Simulation summary

Electrons in Pb3Zn3(TeO6)(PO4)2 [P321] was studied in r2SCAN+SOC, where its S (900 K, doping 1e+18 cm⁻³) equals -564 uV/K, its S (900 K, doping 1e+19 cm⁻³) equals -367 uV/K, its S (900 K, doping 1e+20 cm⁻³) equals -181 uV/K and its S (900 K, doping 1e+21 cm⁻³) equals -44 uV/K.
Within DFT-r2SCAN, NiGe3P4 [I-42m] (at 300 K) is found to have an upper cut-off frequency enclosing 50% of the integrated spectral thermal conductivity κ(ω) for 100 nm grains of 97 cm⁻¹ and an upper cut-off frequency enclosing 90% of the integrated spectral thermal conductivity κ(ω) for 100 nm grains of 163 cm⁻¹.
Within DFT-r2SCAN, CoPTe [Pmn21] is found to have a V/N of 17.1 Å³/atom.
Within DFT-r2SCAN, CuAlF6 [R-3] (remark: without LO-TO splitting) is found to have a highest optical phonon frequency at Γ of 636 cm⁻¹.
Within r2SCAN+rVV10, Ba3Se2S [P-3m1] (at 600 K) is found to have a size of cubic forces relative to harmonic forces in per cent for classical thermal motion of 28, a percentage contribution of four-phonon processes to the scattering of heat-carrying phonons of 17 and a percentage of lattice thermal conductivity from wave-like tunnelling of 6.
Within r2SCAN+U and PBEsol+U, Ca3V2Si3O12 [P-1] is found to have an εs of 10.1.
ordered NiGe0.25Si0.75 [P21/m] (at 600 K) was studied in DFT-r2SCAN, where its size of cubic forces relative to harmonic forces in per cent for classical thermal motion equals 25, its percentage contribution of four-phonon processes to the scattering of heat-carrying phonons equals 6 and its percentage of lattice thermal conductivity from wave-like tunnelling equals 10.
SrPdF4 [I4/mcm] was studied in r2SCAN+SOC (remark: The undoped crystal's own electrons and holes change the coefficient by 10 μV/K or more up to 10¹⁸ per cm³ at 900 K, and the second set's often at heavier doping and lower temperature too. Those values hang on the gap, and on giving electrons and holes the same relaxation time. r2SCAN usually makes a gap too narrow. HSE06 gives these bands a gap of 3.58 eV; The holes are so heavy that they may hop rather than move in bands, which the calculation assumes), where its intrinsic S at 900 K equals -878 uV/K.
Within HSE06+SOC, electrons in K2Zr(IO3)6 [R-3] is found to have a S (300 K, doping 1e+18 cm⁻³) of -674 uV/K, a S (300 K, doping 1e+19 cm⁻³) of -476 uV/K, a S (300 K, doping 1e+20 cm⁻³) of -279 uV/K and a S (300 K, doping 1e+21 cm⁻³) of -84 uV/K.
MnO(SeO4) [C2/c] was studied in r2SCAN+U, where its ΔEf equals -1.06 eV per atom.
SrMnAsF [P4/nmm] was studied in DFT-r2SCAN, where its constant-volume specific heat (Cv, 298 K) equals 0.394 J g⁻¹ K⁻¹.
monoclinic rubidium molybdate was studied in DFT-r2SCAN, where its maximum phonon frequency equals 908 cm⁻¹, its highest longitudinal-optic mode frequency at the Brillouin zone centre equals 907 cm⁻¹, its ⟨ωph⟩ equals 294 cm⁻¹, its Debye temperature from the mean lattice vibrational frequency equals 565 K, its largest gap in the phonon spectrum equals 456 cm⁻¹ and its vibrational energy at 0 K equals 54.8 meV/atom.